Calculated properties

According to HSE, Tl₃InP₂Sb₂ in C2 (remark: without LO-TO splitting) has a highest-frequency Γ mode without LO–TO splitting of 302 cm-1. At the r²SCAN level, Cu₂S in Pn3̄m (remark: without LO-TO splitting) shows a highest-frequency Γ mode without LO–TO splitting of 434 cm-1.